Computed values

Sr4HfO6 (R-3c) by Boltzmann equation in r²SCAN -> wave-like tunneling fraction of the lattice thermal conductivity at 300 K from the Boltzmann transport equation with r2SCAN 15.04 %, ratio of maximum to minimum directional lattice thermal conductivity at 300 K from the Boltzmann transport equation with the r2SCAN functional 1.49, r2SCAN phonon thermal conductivity κph in the direction of poorest heat conduction at 300 K 2.53 W m-1 K-1, average frequency-normalised phonon linewidth at 300 K (Boltzmann transport, r2SCAN) 2.80 %, isotropic average of the lattice thermal conductivity tensor at 300 K (Boltzmann transport, r2SCAN meta-GGA) 2.94 W m-1 K-1
MgCdTeSe (R3m) by Boltzmann equation in r²SCAN+rVV10 -> wave-like tunneling fraction of the lattice thermal conductivity at 300 K from the Boltzmann transport equation with r2SCAN 0.84 %, r2SCAN+rVV10 anisotropy ratio (max/min) of the lattice thermal conductivity at 300 K 1.25, κ_lat along the lowest-conductivity axis (T = 300 K, r2SCAN+rVV10) 5.61 W m-1 K-1, average frequency-normalised phonon broadening at 300 K from r2SCAN including dispersion interactions 1.5 %, isotropic average of the lattice thermal conductivity tensor at 300 K (Boltzmann transport, r2SCAN meta-GGA) 6.55 W m-1 K-1
Ba2SnS3F2 (Pnma) by Boltzmann equation in r²SCAN -> wave-like tunneling fraction of the lattice thermal conductivity at 300 K from the Boltzmann transport equation with r2SCAN 7.02 %, lattice thermal conductivity anisotropy κ_max/κ_min at 300 K (r2SCAN) 1.52, r2SCAN phonon thermal conductivity κph in the direction of poorest heat conduction at 300 K 1.98 W m-1 K-1, mean phonon Γ/ω (r2SCAN, 300 K) 2.1 %, isotropic average of the lattice thermal conductivity tensor at 300 K (Boltzmann transport, r2SCAN meta-GGA) 2.46 W m-1 K-1
CaGaO(BO3) (Ccc2) by Boltzmann equation in r²SCAN -> wave-like tunneling fraction of the lattice thermal conductivity at 300 K from the Boltzmann transport equation with r2SCAN 14.24 %, ratio of maximum to minimum directional lattice thermal conductivity at 300 K from the Boltzmann transport equation with the r2SCAN functional 1.35, r2SCAN phonon thermal conductivity κph in the direction of poorest heat conduction at 300 K 2.90 W m-1 K-1, average frequency-normalised phonon linewidth at 300 K (Boltzmann transport, r2SCAN) 2.55 %, isotropic average of the lattice thermal conductivity tensor at 300 K (Boltzmann transport, r2SCAN meta-GGA) 3.32 W m-1 K-1
In6WO12 (R-3) by Boltzmann equation in r²SCAN -> wave-like tunneling fraction of the lattice thermal conductivity at 300 K from the Boltzmann transport equation with r2SCAN 19.11 %, lattice thermal conductivity anisotropy κ_max/κ_min at 300 K (r2SCAN) 1.26, r2SCAN phonon thermal conductivity κph in the direction of poorest heat conduction at 300 K 3.23 W m-1 K-1, mean phonon Γ/ω (r2SCAN, 300 K) 3.9 %, isotropic average of the lattice thermal conductivity tensor at 300 K (Boltzmann transport, r2SCAN meta-GGA) 3.50 W m-1 K-1
ZrGe2O6 (P-31m) by Boltzmann equation in r²SCAN -> wave-like tunneling fraction of the lattice thermal conductivity at 300 K from the Boltzmann transport equation with r2SCAN 2.55 %, ratio of maximum to minimum directional lattice thermal conductivity at 300 K from the Boltzmann transport equation with the r2SCAN functional 1.12, lattice thermal conductivity along the least conductive direction at 300 K (BTE, r2SCAN) 15.90 W m-1 K-1, mean phonon Γ/ω (r2SCAN, 300 K) 1.2 %, r2SCAN direction-averaged lattice thermal conductivity κL at 300 K 17.13 W m-1 K-1
Tl2TiO3 (Pnma) by Boltzmann equation in r²SCAN -> wave-like tunneling fraction of the lattice thermal conductivity at 300 K from the Boltzmann transport equation with r2SCAN 24.24 %, ratio of maximum to minimum directional lattice thermal conductivity at 300 K from the Boltzmann transport equation with the r2SCAN functional 1.83, lattice thermal conductivity along the least conductive direction at 300 K (BTE, r2SCAN) 0.82 W m-1 K-1, average frequency-normalised phonon linewidth at 300 K (Boltzmann transport, r2SCAN) 6.13 %, r2SCAN direction-averaged lattice thermal conductivity κL at 300 K 1.04 W m-1 K-1
BaCu2O2 (I41/amd) by Boltzmann equation in r²SCAN -> wave-like tunneling fraction of the lattice thermal conductivity at 300 K from the Boltzmann transport equation with r2SCAN 10.90 %, ratio of maximum to minimum directional lattice thermal conductivity at 300 K from the Boltzmann transport equation with the r2SCAN functional 1.38, lattice thermal conductivity along the least conductive direction at 300 K (BTE, r2SCAN) 2.30 W m-1 K-1, average frequency-normalised phonon linewidth at 300 K (Boltzmann transport, r2SCAN) 4.14 %, r2SCAN direction-averaged lattice thermal conductivity κL at 300 K 2.88 W m-1 K-1
lithium metaborate (LiBO2) (I-42d) by Boltzmann equation in r²SCAN -> wave-like tunneling fraction of the lattice thermal conductivity at 300 K from the Boltzmann transport equation with r2SCAN 1.34 %, ratio of maximum to minimum directional lattice thermal conductivity at 300 K from the Boltzmann transport equation with the r2SCAN functional 1.09, lattice thermal conductivity along the least conductive direction at 300 K (BTE, r2SCAN) 34.55 W m-1 K-1, average frequency-normalised phonon linewidth at 300 K (Boltzmann transport, r2SCAN) 0.78 %, r2SCAN direction-averaged lattice thermal conductivity κL at 300 K 35.58 W m-1 K-1
Ba2ZnS3 (Pnma) by Boltzmann equation in r²SCAN -> wave-like tunneling fraction of the lattice thermal conductivity at 300 K from the Boltzmann transport equation with r2SCAN 10.00 %, ratio of maximum to minimum directional lattice thermal conductivity at 300 K from the Boltzmann transport equation with the r2SCAN functional 1.64, lattice thermal conductivity along the least conductive direction at 300 K (BTE, r2SCAN) 1.29 W m-1 K-1, average frequency-normalised phonon linewidth at 300 K (Boltzmann transport, r2SCAN) 2.70 %, r2SCAN direction-averaged lattice thermal conductivity κL at 300 K 1.6 W m-1 K-1
Mg2ZnBN3 (P63/mmc) by Boltzmann equation in r²SCAN -> wave-like tunneling fraction of the lattice thermal conductivity at 300 K from the Boltzmann transport equation with r2SCAN 0.61 %, ratio of maximum to minimum directional lattice thermal conductivity at 300 K from the Boltzmann transport equation with the r2SCAN functional 2.22, lattice thermal conductivity along the least conductive direction at 300 K (BTE, r2SCAN) 17.55 W m-1 K-1, average frequency-normalised phonon linewidth at 300 K (Boltzmann transport, r2SCAN) 0.57 %, isotropic average of the lattice thermal conductivity tensor at 300 K (Boltzmann transport, r2SCAN meta-GGA) 31.78 W m-1 K-1
CaFe2O4-type strontium indium oxide by Boltzmann equation in r²SCAN -> wave-like tunneling fraction of the lattice thermal conductivity at 300 K from the Boltzmann transport equation with r2SCAN 6.04 %, ratio of maximum to minimum directional lattice thermal conductivity at 300 K from the Boltzmann transport equation with the r2SCAN functional 2.03, lattice thermal conductivity along the least conductive direction at 300 K (BTE, r2SCAN) 5.19 W m-1 K-1, average frequency-normalised phonon linewidth at 300 K (Boltzmann transport, r2SCAN) 2.05 %, isotropic average of the lattice thermal conductivity tensor at 300 K (Boltzmann transport, r2SCAN meta-GGA) 7.12 W m-1 K-1, r2SCAN orientationally averaged lattice thermal conductivity κ_lat for 20 nm grains at 300 K 3.19 W m-1 K-1